First-principles data

Calculations on a surface Ti atom (bonded to 2 N, and to 3 O of the adsorbate; 1.4 Å above the adsorbate-free surface's top heavy atom) beside reacted O3 (split into HO2 (with H from the slab, on Ti) and O (on Ti)) on NH/TiN(111) (1 ML, bulk-continuation N sites) (coverage 1.08 per nm²) with PBEsol ΔSCF on r2SCAN+rVV10 geometries (remark: its lab check passed, but had no case like this; an idealized termination; other products may be lower) yield a XPS chemical shift of Ti 2p3/2 from the substrate component of 0.35 eV. With HSE06 ΔSCF on r2SCAN+rVV10 geometries, we obtain for a surface Ti atom (bonded to 6 O; 1.4 Å below the adsorbate-free surface's top heavy atom) beside intact adsorbed HfCl4 on hydroxylated anatase TiO2(001), with 4.7 terminal OH per nm² (coverage 0.78 per nm²) (remark: its lab check passed, but had no case like this; the real surface's full reconstruction is left out; less sure for a transition metal in a compound) a XPS chemical shift of Ti 2p3/2 from the substrate component of -0.50 eV. With r2SCAN ΔSCF on r2SCAN+rVV10 geometries, we obtain for a surface Ti atom (bonded to H and 8 Si, and to C of the adsorbate; level with the adsorbate-free surface's top heavy atom; one of 2 alike) beside intact adsorbed Ta(NMe2)5 on clean C54-TiSi2(001) (coverage 0.64 per nm²) (remark: its lab check passed, but had no case like this; the thin slab distorts; the surface is metastable, as it has a lower form; at best metastable, as a reacted form is lower) a XPS chemical shift of Ti 2p3/2 from the substrate component of 0.46 eV, an initial-state contribution to the Ti 2p3/2 core-level shift relative to the substrate peak of 0.84 eV and a final-state relaxation term in BE(Ti 2p3/2) − BE(substrate Ti 2p3/2) of -0.38 eV.